Task: estimate the HSE06 ΔSCF on r²SCAN geometries result for an O atom (neighbours In at 2.11 Å (which has 5 O), In at 2.15 Å (6 O), In at 2.26 Å (6 O); 2.81 Å from the defect) at an O vacancy with one H 2.5 Å away (charge -1; as H on metal; the missing O was bonded to 4 In; the metals nearest to the vacant site are In at 1.6 Å, In at 1.9 Å, In at 2.4 Å, In at 2.6 Å and Zn at 3.6 Å) in amorphous In-Zn oxide (In:Zn = 2:1) (remark: not checked against measurements; a learned potential made the glass; it may ionize in a larger cell; metals trap two of the electrons, and in HSE06 such forms are almost never as stable as charge +1; without the cell's charged background, about 0.2 eV higher per unit of positive charge).
Answer: core-level O 1s binding-energy shift (relative to its element's mean in the defect-free film) -0.79 eV